Within DFT (r2SCAN), Hf3SnO8 (C2/c) is found to have an optical permittivity ε_opt of 4.31, a lowest optical phonon frequency ω_opt(Γ) of 62 cm⁻¹ and a highest Γ-point phonon frequency including LO–TO splitting of 773 cm⁻¹. titanite-type CaSi₂O₅ was studied in DFT (r2SCAN), where its crystal density equals 3.64 g/cm^3, its formation energy with respect to competing phases equals 61 meV/atom and its cohesion energy equals 6.32 eV per atom. Within DFT (r2SCAN), HfZr3C2 (P-3m1) is found to have a crystal density of 7.69 g/cm^3, a formation energy with respect to competing phases of 53 meV/atom, a cohesion energy of 7.14 eV per atom and a N(EF) of 0.55 per eV per atom. Na₂ZnTiSe₄ (#121) was studied in r2SCAN+rVV10, where its formation energy from the elements equals -1.14 eV per atom. Pd₂PtSb₃ (#182) was studied in DFT (r2SCAN), where its net spin moment equals 0.00 μB/atom. Within r2SCAN+rVV10, Sr₂PtO₃ (#40) is found to have a crystal density of 7.26 g/cm^3, a formation energy with respect to competing phases of 177 meV/atom and a cohesion energy of 5.26 eV per atom. ScGe₄Te₂ (#166) was studied in DFT (r2SCAN), where its formation energy from the elements equals -0.48 eV per atom. Within r2SCAN+rVV10, NiTiTe3 (P63mc) (remark: the magnetic order is undecided) is found to have a net spin moment of 0.00 μB/atom. Within DFT (r2SCAN), La₃Ga₁₄Pb₂ (#139) is found to have a net spin moment of 0.00 μB/atom. Within r2SCAN+rVV10, Ba9Ir2 (Im-3) (remark: the magnetic order is undecided) is found to have a highest magnetic moment on any atom of 0.15 μ_B, a μ0M of 0.02 T and an absolute spin polarisation at the Fermi level of 21 %. K₂NiSb₂ (#63) was studied in DFT (r2SCAN), where its shear modulus μ equals 11 GPa and its modulus of elasticity in tension equals 28 GPa. Within DFT (r2SCAN), a (01-1)-oriented Cs₁₂TiSn₃Te₁₂ surface (#1) is found to have a surface energy per unit area of 0.18 J/m^2. Cs₂NaGdHF₅ (#107) was studied in hybrid DFT (HSE06), where its calculated bandgap equals 5.72 eV. Within DFT (r2SCAN), LiPr₄CuO₈ (#65) (remark: 4f levels left out) is found to have a calculated smallest valence-to-conduction band separation at the same k-point of 0.92 eV. a (010)-oriented Rb₂Co₃Ga₁₃ surface (#63) (without spin polarization) was studied in r2SCAN+rVV10, where its surface energy per unit area equals 0.36 J/m^2. The (010) surface of Ti6AlSnO (Pmn21) was studied in DFT (r2SCAN), where its surface energy per unit area equals 1.74 J/m^2. HfZrFe₄Si₂ (#123) was studied in hybrid DFT (HSE06), where its calculated smallest valence-to-conduction band separation at the same k-point equals 2.06 eV and its calculated band gap including spin-orbit coupling equals 2.02 eV. Within DFT (r2SCAN), NaSc₂Ti₄Nb₄N₁₁ (#164) is found to have a shear modulus μ of 157 GPa and a modulus of elasticity in tension of 387 GPa. Within DFT (r2SCAN), a (010)-oriented Tl₂WO₆ surface (#60) is found to have a surface energy per unit area of 0.55 J/m^2. Ba4RhPt3Si3Sb (R3) was studied in DFT (r2SCAN), where its bulk elastic modulus equals 73 GPa. Within DFT (r2SCAN), BeAlPTe (R3m) is found to have a shear modulus μ of 46 GPa and a modulus of elasticity in tension of 115 GPa. Within DFT (r2SCAN), MgAg₆Al₂ (#71) is found to have a crystal density of 8.00 g/cm^3, a formation energy with respect to competing phases of 21 meV/atom, a cohesion energy of 2.99 eV per atom and a N(EF) of 0.23 per eV per atom. a (0001)-oriented Al₂SiS₂ surface (#166) was studied in r2SCAN+D4, where its surface energy per unit area equals 0.10 J/m^2. Within r2SCAN+rVV10, CuMg₂InTe₄ (#82) is found to have a mean atomic volume of 31.6 Å³ per atom.